Formula, Space group, Method, Remark, Energy of formation [eV/atom]
Ca2Zn2O2SeTe, No. 156, WC, doubtful: it includes the strain energy of another functional's geometry, -1.72
Zn2SnSiSb4, I-4, r2SCAN+rVV10, doubtful: it includes the strain energy of another functional's geometry, -0.03
PbTi2SnO6, No. 38, BLYP, -, -2.48
CuGe2As3, No. 44, PET-MAD-S 1.6 (machine-learned potential), -, -0.05
ZrTiSe4, No. 12, optB86b-vdW, doubtful: it includes the strain energy of another functional's geometry, -1.24
Ta2MoWC3, R3m, PET-OMat-S (machine-learned potential), -, -0.24
K2GeBr4, No. 12, HSE, -, -1.35
TaIrNiAl, R3m, HSE, -, -0.69
MgGeN2, R3m, LDA, doubtful: it includes the strain energy of another functional's geometry, -0.77
BaAs, No. 12, SG4, -, -1.01
Sc4AuZn3, No. 123, PET-MAD-S 1.6 (machine-learned potential), -, -0.55
Hf2SnS3Te3, P3m1, LDA, -, -0.89